Calculated properties

WSi2 [I4/mmm], C11b-type structure, fully relaxed shear deformation in the (001)[110] system by DFT (r2SCAN) → volume change (at 21% shear strain) 3.2 %, volume change (at 24.5% shear strain) 4.4 %, volume change (at 28% shear strain) 5.7 %, volume change (at 29.8% shear strain) 6.3 %
AlN [P63mc], wurtzite, uniaxial compression along [10-10], all other stress components relaxed by DFT (r2SCAN) → volume change (at 12% compressive strain) -5.8 %, volume change (at 14% compressive strain) -6.8 %, volume change (at 15% compressive strain) -7.2 %, volume change (at 16% compressive strain) -7.7 %
C [Fd-3m], under [110] uniaxial compressive stress by DFT (r2SCAN) → volume change (at 12% compressive strain) -10.7 %, volume change (at 14% compressive strain) -12.6 %, volume change (at 16% compressive strain) -14.4 %, volume change (at 18% compressive strain) -16.2 %, volume change (at 20% compressive strain) -18.0 %, volume change (at 22% compressive strain) -19.1 %
Ir [Fm-3m], equitriaxial tensile stress state by DFT (r2SCAN) (remark: past the first instability in r2SCAN) → volume change (at 8% mean linear strain) 26.0 %, volume change (at 10% mean linear strain) 33.1 %, volume change (at 12% mean linear strain) 40.5 %, volume change (at 14% mean linear strain) 48.2 %, volume change (at 16% mean linear strain) 56.1 %, volume change (at 18% mean linear strain) 64.3 %
Ge [Fd-3m], ordered substitutional alloy with Si occupying 1/2 of the Ge sites, F-43m GeSi cell, zero net charge, [111] tensile loading, transverse and shear stresses relaxed by DFT (r2SCAN) → volume change (at 15% tensile strain) 12.3 %, volume change (at 17.5% tensile strain) 14.5 %, volume change (at 20% tensile strain) 16.7 %, volume change (at 22.5% tensile strain) 19.2 %
Si [Fd-3m], in shear on (110) along [1-10], other stresses relaxed by DFT (r2SCAN) → volume change (at 1.4% shear strain) 0.0 %, volume change (at 3.5% shear strain) 0.0 %, volume change (at 7% shear strain) -0.1 %, volume change (at 10.5% shear strain) -0.3 %, volume change (at 14% shear strain) -0.5 %, volume change (at 17.5% shear strain) -0.9 %
SiO2 [P3121], α-quartz structure, uniaxial strain perpendicular to the (11-20) plane, in-plane lattice parameters fixed by DFT (r2SCAN) → volume change (at 30% tensile strain) 30.0 %, volume change (at 30.8% tensile strain) 30.8 %, volume change (at 31.5% tensile strain) 31.5 %, volume change (at 32.2% tensile strain) 32.3 %, volume change (at 33% tensile strain) 33.0 %, volume change (at 33.8% tensile strain) 33.8 %
Rh [Fm-3m], under (111)[-1-12] shear, all other stress components relaxed by DFT (r2SCAN) → volume change (at 21% shear strain) 2.6 %, volume change (at 24.5% shear strain) 3.4 %
Al [Fm-3m], (111) biaxial tension, equal in-plane strains, zero out-of-plane normal stress by DFT (r2SCAN) → volume change (at 12% biaxial strain) 14.5 %, volume change (at 13% biaxial strain) 15.5 %, volume change (at 14% biaxial strain) 16.5 %
W [Im-3m], uniaxial strain ⊥ (100), zero transverse strain by DFT (r2SCAN) (remark: past the first instability in r2SCAN) → volume change (at 18% tensile strain) 18.0 %, volume change (at 21% tensile strain) 21.0 %, volume change (at 24% tensile strain) 24.0 %, volume change (at 27% tensile strain) 27.0 %, volume change (at 30% tensile strain) 30.0 %, volume change (at 33% tensile strain) 33.0 %
Ta [Im-3m], (111) biaxial tension, equal in-plane strains, zero out-of-plane normal stress by DFT (r2SCAN) (remark: past the first instability in r2SCAN) → volume change (at 8% biaxial strain) 7.9 %, volume change (at 10% biaxial strain) 10.7 %, volume change (at 12% biaxial strain) 13.9 %, volume change (at 14% biaxial strain) 17.3 %, volume change (at 16% biaxial strain) 20.8 %, volume change (at 18% biaxial strain) 24.4 %
TaN [P-6m2], WC-type structure, in shear on (0001) along [2-1-10], other stresses relaxed by DFT (r2SCAN) → volume change (at 1.4% shear strain) 0.0 %, volume change (at 3.5% shear strain) 0.1 %, volume change (at 7% shear strain) 0.4 %, volume change (at 10.5% shear strain) 0.9 %, volume change (at 14% shear strain) 1.6 %
InP [F-43m], in uniaxial strain normal to (100), lateral lattice held by DFT (r2SCAN) → volume change (at 18% tensile strain) 18.0 %, volume change (at 21% tensile strain) 21.0 %, volume change (at 24% tensile strain) 24.0 %, volume change (at 27% tensile strain) 27.0 %, volume change (at 30% tensile strain) 30.0 %, volume change (at 33% tensile strain) 33.0 %
ScAl3 [Pm-3m], L12 structure, in shear on (111) along [11-2], other stresses relaxed by DFT (r2SCAN) → volume change (at 21% shear strain) 2.5 %, volume change (at 22.8% shear strain) 2.8 %, volume change (at 24.5% shear strain) 3.0 %
WC [P-6m2], WC structure, sheared on the (0001) plane in the [1-100] direction, all other stresses zero by DFT (r2SCAN) → volume change (at 15.6% shear strain) 1.8 %, volume change (at 17.5% shear strain) 2.3 %, volume change (at 21% shear strain) 3.3 %
InSb [F-43m], tensile loading in the [110] direction, uniaxial stress state by DFT (r2SCAN) → volume change (at 1% tensile strain) 0.5 %, volume change (at 2.5% tensile strain) 1.1 %, volume change (at 5% tensile strain) 2.1 %, volume change (at 7.5% tensile strain) 3.1 %, volume change (at 10% tensile strain) 3.9 %, volume change (at 12.5% tensile strain) 4.5 %
AlAs [F-43m], tensile loading in the [110] direction, uniaxial stress state by DFT (r2SCAN) → volume change (at 1% tensile strain) 0.5 %, volume change (at 2.5% tensile strain) 1.2 %, volume change (at 5% tensile strain) 2.4 %, volume change (at 7.5% tensile strain) 3.4 %, volume change (at 10% tensile strain) 4.4 %, volume change (at 12.5% tensile strain) 5.2 %
MoSi2 [I4/mmm], C11b structure, uniaxial strain perpendicular to (100), in-plane lattice parameters fixed by DFT (r2SCAN) → volume change (at 1.2% tensile strain) 1.2 %, volume change (at 3% tensile strain) 3.0 %, volume change (at 6% tensile strain) 6.0 %, volume change (at 9% tensile strain) 9.0 %, volume change (at 12% tensile strain) 12.0 %, volume change (at 15% tensile strain) 15.0 %
Si3N4 [P63/m], β-Si3N4 prototype, balanced biaxial tensile strain in (11-20), Poisson relaxation allowed along the normal by DFT (r2SCAN) → volume change (at 12% biaxial strain) 14.8 %, volume change (at 14% biaxial strain) 17.1 %, volume change (at 16% biaxial strain) 19.1 %
SiC [F-43m], under (111)[1-10] shear, all other stress components relaxed by DFT (r2SCAN) → volume change (at 21% shear strain) -1.0 %, volume change (at 24.5% shear strain) -1.5 %, volume change (at 28% shear strain) -2.1 %, volume change (at 31.5% shear strain) -2.7 %, volume change (at 35% shear strain) -3.4 %, volume change (at 38.5% shear strain) -4.2 %
TiN [Fm-3m], under (110)[001] shear, all other stress components relaxed by DFT (r2SCAN) (remark: past the first instability in r2SCAN) → volume change (at 31.5% shear strain) 0.7 %, volume change (at 35% shear strain) 1.2 %, volume change (at 38.5% shear strain) 2.4 %, volume change (at 42% shear strain) 5.1 %, volume change (at 45.5% shear strain) 7.7 %
TaLiO3 [R3c], LiNbO3-type structure, in hydrostatic tension by DFT (r2SCAN) → volume change (at 6% mean linear strain) 19.1 %, volume change (at 8% mean linear strain) 25.9 %
GaAs [F-43m], ordered substitutional alloy with C occupying 1/8 of the As sites, F-43m Ga8As7C cell, zero net charge, [111] tensile loading, transverse and shear stresses relaxed by DFT (r2SCAN) → volume change (at 13.1% tensile strain) 8.9 %, volume change (at 13.8% tensile strain) 9.4 %, volume change (at 14.4% tensile strain) 10.0 %, volume change (at 15% tensile strain) 10.6 %
Nb [Im-3m], in shear on (001) along [100], other stresses relaxed by DFT (r2SCAN) (remark: the structure may change to another form before the highest stress) → volume change (at 17.5% shear strain) 0.7 %, volume change (at 21% shear strain) 1.1 %, volume change (at 24.5% shear strain) 1.6 %, volume change (at 28% shear strain) 2.2 %, volume change (at 29.8% shear strain) 2.5 %